First-principles data

formula	space group	system	method	remark	result
polar orthorhombic zirconium dioxide	-	substitutional K on the Zr site	r2SCAN with HSE06 band edges	the host's gap may be too narrow; the carriers probably lie mostly on the host's atoms	transition level above valence band (+3/+1) 0.74 eV; transition level below conduction band (+3/+1) 4.75 eV; transition level above valence band (+1/0) 0.87 eV; transition level below conduction band (+1/0) 4.63 eV
S_ad on the (100) face of Cu	-	sulfur coverage of 1.7 nm⁻², most stable position	r2SCAN+rVV10 on rescaled rev-vdW-DF2 geometries	the same calculation in rev-vdW-DF2 missed its lab check on pure metals	adsorption energy (S taken from gaseous H2S minus H2, negative if exothermic) -2.05 eV
H-doped Al Σ5 (310)[001] symmetric tilt grain boundary (fcc)	-	Γ = 1/1.01 atoms/nm²	DFT-r2SCAN	only its sign was checked against measurements	Rice-Wang change in the work of separation per solute atom (negative if embrittling) (solute at its most stable site on either fracture surface) -0.56 eV; change in the work of separation per area (solute at its most stable site on either fracture surface) -0.09 J/m²
cubic WN (tungsten mononitride)	Pm-3m	substitutional Ir on the N site	PBEsol on r2SCAN geometries	not checked against measurements	solution energy (against bulk Ir and N2) 4.34 eV
interstitial B near the interface of HfO2/SiO2 on Si(001) (model 2)	-	0.0 Å into the amorphous SiO2 from interface 3, the second interface of SiO2 with HfO2, bonded to 2 O at charge +3, bonded to 2 Hf + 1 O at charge -1, Fermi level at the VBM of Si, against α-rhombohedral B	DFT-HSE06	one site in one model; includes a wider rearrangement of the stack; the defect moves or rebonds away from this site; not converged with the cell's size; its depth differs with its charge; not checked against measurements	formation energy (charge +1) 0.01 eV
(001)-oriented anatase TiO2 after surface hydroxylation (4.7 × 10¹⁴ terminal OH groups/cm²)	-	C atom (bonded to 2 H and 2 C; one of 2 alike) of intact adsorbed BuNH2, coverage 0.78 × 10¹⁴ cm⁻²	HSE06 ΔSCF on r2SCAN+rVV10 geometries	not checked against measurements; the real surface's full reconstruction is left out; at best metastable, as a reacted form is lower	core-level C 1s binding-energy shift (relative to C bonded to 2 H and 2 C in gaseous BuNH2, a mean over 2 such atoms) -0.01 eV
the third transition state in the aqueous cleavage of the Sn-O bond of SnF3-OSi(OH)3 (a cluster model of a silicate of Sn) by HF2⁻	-	3 further explicit waters, etchant at 1 mol/L, a path on which the metal first binds the new group; at this point: 2 H transfers	B3LYP-D4/C-PCM	-	Sn-O distance (bond to the leaving group) 2.117 Å; magnitude of the imaginary frequency 377 cm-1
α-aluminum oxide	-	Cu interstitial defect, spin state with total moment 1 μB for defect charge +2 and 0 μB for defect charge +1	DD-r2SCAN	from an extrapolated curve; such barriers missed their lab check, and real ones can be far lower	classical capture barrier from the configuration-coordinate curves (hole capture at charge +1) 1.12 eV